{"compound": "wurtzite aluminium nitride", "system": "complex of Zn substituting for Al and O substituting for N, charge +1, spin 1/2, about Cs symmetry, nucleus: Al with 4 N at 1.87 to 1.91 Å, 1.91 Å from the atom with the most spin, mean of 2 alike", "method": "PBEsol on HSE06 geometries", "remark": "the isotropic part lacks core polarization", "isotropic hyperfine parameter a for ²⁷Al [MHz]": -12.6, "axial part b of the aluminum-27 hyperfine interaction (A∥ = A_iso + 2b) [MHz]": 0.41}
{"compound": "sapphire (aluminium oxide)", "system": "vanadium substituting for Al, charge -1, spin 3/2, about C3 symmetry, nucleus: Al with 6 O at 1.81 to 1.98 Å, 3.52 Å from the atom with the most spin, mean of 3 alike", "method": "DD-PBE0 on HSE06 geometries", "remark": "the isotropic part lacks core polarization", "isotropic hyperfine parameter a for ²⁷Al [MHz]": 2.96, "axial part b of the aluminum-27 hyperfine interaction (A∥ = A_iso + 2b) [MHz]": 0.55}
{"compound": "ordered Hf0.5Zr0.5O2", "space_group": "#7", "system": "complex of F substituting for O and Al substituting for Zr, polar orthorhombic phase, Hf and Zr in alternate (001) planes, charge -1, spin 1/2, on the O site with 1 Hf and 2 Zr at a mean 2.11 Å, about C1 symmetry, nucleus: Al with 5 O at 1.90 to 1.98 Å and 1 F at 1.93 Å, part of the defect, 3.95 Å from the atom with the most spin", "method": "DD-PBE0 on HSE06 geometries", "remark": "the isotropic part lacks core polarization", "isotropic hyperfine parameter a for ²⁷Al [MHz]": -0.56, "axial part b of the aluminum-27 hyperfine interaction (A∥ = A_iso + 2b) [MHz]": -0.27}
{"compound": "monoclinic hafnium dioxide", "system": "complex of Si substituting for Hf and Al substituting for Hf, charge 0, spin 1/2, about C1 symmetry, nucleus: Al with 6 O at 1.86 to 2.01 Å, part of the defect, 4.95 Å from the atom with the most spin", "method": "DD-PBE0 on HSE06 geometries", "remark": "a lower, rearranged state exists; the isotropic part lacks core polarization", "isotropic hyperfine parameter a for ²⁷Al [MHz]": 0.12, "axial part b of the aluminum-27 hyperfine interaction (A∥ = A_iso + 2b) [MHz]": 0.31}
{"compound": "C", "space_group": "Fd-3m", "system": "Al on C's site next to O on C's site, charge 0, spin 1/2, about Cs symmetry, nucleus: Al with 1 O at 1.71 Å and 3 C at 1.77 to 1.80 Å, part of the defect, 2.66 Å from the atom with the most spin", "method": "r2SCAN on HSE06 geometries", "remark": "the isotropic part lacks core polarization", "isotropic hyperfine parameter a for ²⁷Al [MHz]": -3.34, "axial part b of the aluminum-27 hyperfine interaction (A∥ = A_iso + 2b) [MHz]": 1.16}
{"compound": "rutile titanium(IV) oxide", "system": "complex of a H interstitial defect and Al substituting for Ti, charge +1, spin 1/2, about C1 symmetry, nucleus: Al with 6 O at 1.87 to 1.96 Å, part of the defect, 1.94 Å from the atom with the most spin", "method": "r2SCAN on HSE06 geometries", "remark": "the isotropic part lacks core polarization", "isotropic hyperfine parameter a for ²⁷Al [MHz]": -19.4, "axial part b of the aluminum-27 hyperfine interaction (A∥ = A_iso + 2b) [MHz]": 0.86}
{"compound": "hexagonal lanthanum(III) oxide", "system": "complex of Y substituting for La and Al substituting for La, charge -1, spin 1/2, about Cs symmetry, nucleus: Al with 4 O at 1.78 to 1.82 Å, 1 Y at 3.19 Å and 2 La at 3.24 Å, part of the defect, 3.19 Å from the atom with the most spin", "method": "HSE06", "remark": "the isotropic part lacks core polarization", "isotropic hyperfine parameter a for ²⁷Al [MHz]": 16.9, "axial part b of the aluminum-27 hyperfine interaction (A∥ = A_iso + 2b) [MHz]": 0.44}
{"compound": "hexagonal gallium mononitride", "system": "complex of Ca substituting for Ga and Al substituting for Ga, charge +1, spin 1, about C1 symmetry, nucleus: Al with 4 N at 1.85 to 1.91 Å, part of the defect, 4.0 Å from the atom with the most spin", "method": "PBEsol on HSE06 geometries", "remark": "the isotropic part lacks core polarization", "isotropic hyperfine parameter a for ²⁷Al [MHz]": -2.17, "axial part b of the aluminum-27 hyperfine interaction (A∥ = A_iso + 2b) [MHz]": 0.15}